First-principles data

- PbI2 on MoS2: r2SCAN+rVV10 with HSE06 band edges (remark: this method failed a lab check: barrier for holes) valence-band offset (MoS2 minus PbI2) 0.560 eV
- PtTe2/PdSe2 heterobilayer: r2SCAN+rVV10 with HSE06 band edges (remark: this method failed a lab check: barrier for holes) valence-band offset (PdSe2 minus PtTe2) -1.32 eV
- WSi2N4/PtTe2 heterobilayer: r2SCAN+rVV10 with HSE06 band edges (remark: this method failed a lab check: barrier for holes) valence-band offset (PtTe2 minus WSi2N4) 1.22 eV
- ScOBr on SnSe2: r2SCAN+rVV10 with HSE06 band edges (remark: this method failed a lab check: barrier for holes) valence-band offset (SnSe2 minus ScOBr) 1.61 eV
- BiClTe/TiNBr heterobilayer: r2SCAN+rVV10 with HSE06 band edges (remark: this method failed a lab check: barrier for holes) valence-band offset (TiNBr minus BiClTe) -0.976 eV
- Mo0.5W0.5S2/MoTe2 heterobilayer: r2SCAN+rVV10 with HSE06 band edges (remark: this method failed a lab check: barrier for holes) valence-band offset (MoTe2 minus Mo0.5W0.5S2) 0.924 eV
- CdCl2/MgPSe3 heterobilayer: r2SCAN+rVV10 with HSE06 band edges (remark: this method failed a lab check: barrier for holes) valence-band offset (MgPSe3 minus CdCl2) 2.36 eV
- CaI2/MgAl2S4 heterobilayer: r2SCAN+rVV10 with HSE06 band edges (remark: this method failed a lab check: barrier for holes) valence-band offset (MgAl2S4 minus CaI2) 1.14 eV
- SrFI/arsenene heterobilayer: r2SCAN+rVV10 with HSE06 band edges (remark: this method failed a lab check: barrier for holes) valence-band offset (arsenene minus SrFI) 1.56 eV
- HfSeS/ZrSe2 heterobilayer: r2SCAN+rVV10 with HSE06 band edges (remark: this method failed a lab check: barrier for holes) valence-band offset (ZrSe2 minus HfSeS) 0.156 eV
- HfNI/HfNCl heterobilayer: r2SCAN+rVV10 with HSE06 band edges (remark: this method failed a lab check: barrier for holes) valence-band offset (HfNCl minus HfNI) -2.28 eV
- WSe2/ZrSe2 heterobilayer: r2SCAN+rVV10 with HSE06 band edges (remark: this method failed a lab check: barrier for holes) valence-band offset (ZrSe2 minus WSe2) -0.705 eV
- Mo0.5W0.5S2/WSe2 heterobilayer: r2SCAN+rVV10 with HSE06 band edges (remark: this method failed a lab check: barrier for holes) valence-band offset (WSe2 minus Mo0.5W0.5S2) 0.811 eV
- BiOCl/HfS2 heterobilayer: r2SCAN+rVV10 with HSE06 band edges (remark: this method failed a lab check: barrier for holes) valence-band offset (HfS2 minus BiOCl) 1.29 eV
- SnSe2/InSe heterobilayer: r2SCAN+rVV10 with HSE06 band edges (remark: this method failed a lab check: barrier for holes) valence-band offset (InSe minus SnSe2) 0.0160 eV
- GaS/MoTeSe heterobilayer: r2SCAN+rVV10 with HSE06 band edges (remark: this method failed a lab check: barrier for holes) valence-band offset (MoTeSe minus GaS) 1.06 eV